Calculated properties

DD-PBE0 on HSE06 geometries predicts that substitutional Mo on the Ga site in wurtzite gallium nitride (charge +2, spin 1/2, about Cs symmetry, nucleus: Ga with 4 N at 1.91 to 2.02 Å, 3.25 Å from the atom with the most spin, mean of 2 alike) has a nuclear quadrupole coupling constant (NQCC) of gallium-69 of 27.1 MHz and a net spin within the atom's Voronoi cell of 0.010 electrons.

HSE06 predicts that substitutional Pd on the Ga site in monoclinic gallium oxide (charge 0, spin 1/2, on the Ga site with 6 O at a mean 2.00 Å, about C1 symmetry, nucleus: Ga with 6 O at 1.89 to 2.10 Å, 3.08 Å from the atom with the most spin) has a nuclear quadrupole coupling constant (NQCC) of gallium-69 of -10.2 MHz, an EFG asymmetry (V_xx − V_yy)/V_zz of 0.76, a net spin within the atom's Voronoi cell of 0.000 electrons and a spin-up minus spin-down s occupation in the atom's PAW sphere of -0.001 electrons.